Calculated properties

strontium selenite (P1)
functional: r²SCAN
effective mass of electrons: 4.80 m0

Tl2Cr2US6 (C2/m)
functional: r²SCAN
effective mass of electrons: 1.30 m0

ammonium tetrafluoroaluminate (P4<sub>2</sub>/mbc)
functional: r2SCAN+rVV10
effective mass of electrons: 0.54 m0

Na<sub>5</sub>YMo<sub>4</sub>O<sub>16</sub> (I4<sub>1</sub>/a)
functional: r²SCAN
effective mass of electrons: 4.90 m0

RbK3Cr2O8 (P-3m1)
functional: r²SCAN
effective mass of electrons: 6.90 m0

Li<sub>3</sub>CeNp<sub>2</sub>S<sub>6</sub> (C2/m)
functional: r²SCAN
effective mass of electrons: 0.43 m0

Mg<sub>2</sub>ZnAs<sub>2</sub> (Ibam)
functional: r²SCAN
effective mass of electrons: 0.27 m0

Sr<sub>2</sub>MgN<sub>2</sub> (Ibam)
functional: r²SCAN
effective mass of electrons: 0.47 m0

Cs<sub>3</sub>YF<sub>7</sub> (Cm)
functional: r²SCAN
effective mass of electrons: 7.20 m0

Rb2TbYS4 (No. 10)
functional: r2SCAN+rVV10
effective mass of electrons: 0.56 m0

Ruddlesden-Popper Sr<sub>2</sub>ZrO<sub>4</sub> (I4/mmm)
functional: r²SCAN
effective mass of electrons: 0.56 m0

SrScO(BO<sub>3</sub>) (Pnma)
functional: r²SCAN
effective mass of electrons: 2.70 m0

GdAlCO (R-3m)
functional: r²SCAN
effective mass of electrons: 0.36 m0

LiCdSBr (P3m1)
functional: r2SCAN+rVV10
effective mass of electrons: 0.24 m0

Na3BiPu2Te6 (C2/m)
functional: r2SCAN+rVV10
effective mass of electrons: 25.00 m0

LiGaPaBr<sub>6</sub> (P-31c)
functional: r2SCAN+rVV10
effective mass of electrons: 24.00 m0